We ran PET-OMat-S (machine-learned potential) on Bi on the Sn site (Bi$_\text{Sn}$) in tin germanide (SnGe$_2$) (P$\bar{3}$m1) (1 of 8 replaced) and found that its substitution energy is 0.44 eV.

When the (11-20) surface of MgBe3O4 (P3m1) (4.3 Å film) is calculated with SevenNet-l3i5 (machine-learned potential), the surface energy per unit area is 0.83 J/m^2.

When N substituting for O (site 2 of 2) in SiO2 (P6322) (1 in 24) is calculated with PW91, the total magnetic moment per cell is 1 μB and the highest spin moment of any atom is 0.508 μB.

When a neutral vacant Ti site (Va$_\text{Ti}$) (site 2 of 2) in ordered Hf$_{0.25}$Ti$_{0.75}$O$_2$ (Immm) (36-atom supercell) is calculated with PBE (remark: doubtful: the moment doesn't fit the electron count, so bands are partly filled on this k-mesh), the total magnetic moment per cell is 3.778 μB and the highest spin moment of any atom is 0.754 μB.

We ran PBE on neutral Si on the C site (Si$_\text{C}$) in C1 Ge3 Si4 (P$\bar{4}$3m) (32-atom supercell) and found that its mean outward NN displacement Δr around the defect is 0.356 angstrom and its largest displacement of a host atom is 0.356 angstrom.

We ran PBE on a neutral Si vacancy in Mg2SiO4 (Fd-3m) (28-atom cell) and found that its calculated largest gap near E$_F$ is 2.720 eV and its calculated energy gap between occupied and unoccupied states is 2.720 eV. Experimentally, undoped Mg2SiO4 (forsterite, Pnma) has a band gap of 8.7 eV (300 K, normal-incidence specular reflectance).

We ran PBE0@PBE on the (11$\bar{2}$0) facet of lithium niobium bismuth oxide (Li$_2$NbBiO$_6$) (R$\bar{3}$) (t$_{film}$ = 5.3 Å) and found that its ionization potential (IP) is 8.38 eV.

We ran PBE on the (111) surface of Ni (Fm-3m) (4.1 Å film) and found that its mean distance to the closest neighbouring atom is 2.444 angstrom, its height difference between the highest and lowest nuclei in the film is 1.977 angstrom and its separation of the closest pair of atoms is 2.444 angstrom.

When S1 Sb8 Se1 Te10 (P$\bar{1}$) is calculated with SCAN (remark: doubtful: it includes the strain energy of another functional's geometry), the energy relative to the composition-weighted average of Sb$_4$SeTe$_5$ and Sb$_4$STe$_5$ in their C2/m forms is 0.523 meV atom⁻¹.

When neutral Nb on the Ru site (Nb$_\text{Ru}$) (next to 1 Nb, 3 Ta and 4 Ti) in Ti-Ta-Nb-Ru compound Ti$_2$TaNbRu$_4$ (R$\bar{3}$m) (32-atom cell, μ$_i$ = μ$_i$(pure element)) is calculated with r²SCAN, the defect formation energy is 0.00 eV.

When Mo1 S1 Se1 (Imm2) is calculated with PBE+D3(BJ), the atomic volume is 18.5 Å3/atom.

When orthorhombic CV$_2$ (010) (t$_{film}$ = 8.5 Å) is calculated with LDA, the electronic density of states near the Fermi level (within about 0.2 eV) is 0.816 states/eV per atom.

We ran PBEsol on ordered Si$_{2.5}$Ge$_{1.5}$C (I$\bar{4}$m2) and found that its atomic volume is 16.1 Å3/atom.

We ran PET-OMAD-S (machine-learned potential) on a neutral vacant Pb site (Va$_\text{Pb}$) (site 2 of 2) in lead molybdenum tungsten oxide (Pb$_2$MoWO$_8$) (I$\bar{4}$) (24-atom cell, μ$_i$ = μ$_i$(pure element)) and found that its defect formation energy is 5.10 eV.

When the (100) facet of zirconium oxide (ZrO$_2$) (P4$_2$/nmc) (t$_{film}$ = 5.4 Å) is calculated with HSE06@PBE, the conduction band minimum below the vacuum level is 1.52 eV. Measurements on ZrO2 (phase not stated) find an electron affinity of 2.5 eV.

When zircon GdVO$_4$ is calculated with LAK, the highest spin moment of any atom is 6.702 μB.

When the (100) facet of titanium silicide (TiSi) (Cmmm) (t$_{film}$ = 7.3 Å) is calculated with LDA, the WF is 4.15 eV.

We ran PBEsol on Sb on the Sn site (Sb$_\text{Sn}$) in cadmium tin oxide (CdSnO$_3$) (C2/m) (25% Sb substitution) and found that its lattice constant a is 12.03 angstrom, its unit-cell parameter b is 3.274 angstrom, its length of lattice vector c is 7.450 angstrom, its average nearest-neighbor distance at the 6-coordinate dopant site is 2.059 angstrom and its volume change per atom is 2.354 %.

When NbWAl6 (P4/mmm) is calculated with PBEsol, the atomic volume is 15.3 Å3/atom.

We ran HSE03 on Sb on the S site (Sb$_\text{S}$) in a sheet of molybdenum sulfide (MoS$_2$) (7.14% Sb substitution) (remark: doubtful) and found that its WF is 5.58 eV.

We ran optB88-vdW on C1 N2 Ti3 (010) (Immm) (t$_{film}$ = 6.3 Å) and found that its WF is 3.46 eV.

When a two-dimensional (2D) nanosheet of Pd2 Pt2 S4 Se3 Te1 is calculated with HSE06@PBE (remark: doubtful), the ionization potential (IP) is 5.81 eV.

When Ge3 Si2 Sn1 (11$\bar{2}$0) (P3m1) (H-terminated 4.0 Å slab) is calculated with PBEsol, the ionization potential (IP) is 4.95 eV.

When γ-CuTi-type ZrAg (110) (t$_{film}$ = 7.3 Å) is calculated with rev-vdW-DF2, the electronic density of states near the Fermi level (within about 0.2 eV) is 0.970 states/eV per atom.